EAM (force field) gives rhombohedral Ni<sub>2</sub>CuAl<sub>4</sub> (R3m, No. 160) (remark: doubtful: it relaxed to a cell whose proportions differ from the given one's by over 8%) an elastic constant C<sub>44</sub> of 32.51 GPa, a Poisson's ratio from the Hill-averaged bulk and shear moduli of 0.325, a speed of sound (longitudinal, polycrystalline) of 5.166 km s⁻¹, a shear sound speed (polycrystalline) of 2.628 km s⁻¹ and a Debye temperature (elastic) of 360.2 K.

MACE-MPA-0 (machine-learned potential) gives tetragonal Nb<sub>2</sub>Ir<sub>2</sub>GaBi (I-42d, No. 122) (on the lattice of Nb2Co2GaBi) an elastic constant C<sub>44</sub> of 51.48 GPa, a Poisson's ratio from the Hill-averaged bulk and shear moduli of 0.430, a speed of sound (longitudinal, polycrystalline) of 5.527 km s⁻¹, a shear sound speed (polycrystalline) of 1.934 km s⁻¹ and a Debye temperature (elastic) of 253.1 K.

EAM (force field) gives FeCo9Pd2 (P3m1) (on the lattice of FeCo9Ni2) an elastic constant C<sub>44</sub> of 59.59 GPa, a Poisson's ratio from the Hill-averaged bulk and shear moduli of 0.369, a speed of sound (longitudinal, polycrystalline) of 5.756 km s⁻¹, a shear sound speed (polycrystalline) of 2.623 km s⁻¹ and a Debye temperature (elastic) of 394.4 K.

PET-MAD-S 1.6 (machine-learned potential) gives MgHgSe2 (P-6m2) an elastic constant C<sub>44</sub> of 17.83 GPa, a Poisson's ratio from the Hill-averaged bulk and shear moduli of 0.366, a speed of sound (longitudinal, polycrystalline) of 3.332 km s⁻¹, a shear sound speed (polycrystalline) of 1.530 km s⁻¹ and a Debye temperature (elastic) of 170.8 K.